Formula & Symmetry & Theory & Correction by diffusion Monte Carlo to the cohesive energy [eV per atom] \\
\hline
Be1 Mg1 P4 Si2 & I$\bar{4}$ & diffusion Monte Carlo on cohesion (with LDA's fixed nodes, against r²SCAN) & -0.07 \\
Ba2P2Se6 & P21/c & diffusion Monte Carlo on cohesion (with LDA's fixed nodes, against r²SCAN) & -0.01 \\
K1 O3 Rb1 Si1 & C2/m & diffusion Monte Carlo on cohesion (with LDA's fixed nodes, against r²SCAN) & -0.03 \\
B4 Ba5 O14 Te1 & P4/mnc & diffusion Monte Carlo on cohesion (with LDA's fixed nodes, against r²SCAN) & -0.16 \\
Mg1 Na4 Se6 Si2 & C2 & diffusion Monte Carlo on cohesion (with LDA's fixed nodes, against r²SCAN) & 0.04 \\
SiBCNH$_{3}$Cl$_{5}$ & P2$_{1}$/m & diffusion Monte Carlo on cohesion (with LDA's fixed nodes, against r²SCAN) & 0.04 \\
B1 N1 & F$\bar{4}$3m & diffusion Monte Carlo on cohesion (with LDA's fixed nodes, against r²SCAN) & 0.03 \\
Zr2Se3S3 & Pm & diffusion Monte Carlo on cohesion (with LDA's fixed nodes, against r²SCAN+rVV10) & -0.13 \\
K2 Te3 & Pnma & diffusion Monte Carlo on cohesion (with LDA's fixed nodes, against r²SCAN+rVV10) & -0.08 \\
Rb2 S7 Sb4 & P$\bar{1}$ & diffusion Monte Carlo on cohesion (with LDA's fixed nodes, against r²SCAN+rVV10) & -0.18 \\
Br2 Ca2 Se1 & P$\bar{3}$m1 & diffusion Monte Carlo on cohesion (with LDA's fixed nodes, against r²SCAN) & 0.06 \\
cotunnite-type CaH$_{2}$ & Pnma & diffusion Monte Carlo on cohesion (with LDA's fixed nodes, against r²SCAN) & -0.08 \\